Calculated properties

We ran DFT-r2SCAN on the N-O interstitial pair in cubic Al (Fm-3m) (108-site supercell) (remark: not checked against measurements; the interaction reaches far, so further shells and periodic images may matter; only an order of magnitude, with no vibrational entropy) and found that its common logarithm of the equilibrium pair formation constant at 100 °C (pairs over the product of unbound solutes, each normalised per host atom, at infinite dilution) is 5.8 and its common logarithm of the equilibrium pair formation constant at 400 °C (pairs over the product of unbound solutes, each normalised per host atom, at infinite dilution) is 3.6.
When the N-O interstitial pair in cubic Cu (Fm-3m) (108-site supercell) is calculated with RPBE on rescaled r2SCAN geometries (remark: not checked against measurements; may not be converged with the k-mesh; only an order of magnitude, with no vibrational entropy), the common logarithm of the equilibrium pair formation constant at 100 °C (pairs over the product of unbound solutes, each normalised per host atom, at infinite dilution) is 2.1 and the common logarithm of the equilibrium pair formation constant at 400 °C (pairs over the product of unbound solutes, each normalised per host atom, at infinite dilution) is 1.8.